Calculated properties

Formula; System; Theory; Remark; ΔE_ads for the molecularly adsorbed state (negative = stable) [eV]
clean Ru(0001) surface; "methoxo(methyl)bis(methylcyclopentadienyl)hafnium adsorbed on a full inhibitor layer of butanal (bound by butanal → C4H7O* + ½ H2; 3.8 per nm²), less one molecule per cell,, 1.57 nm² surface unit cell"; optB88-vdW//r2SCAN+rVV10; not checked against measurements; -1.27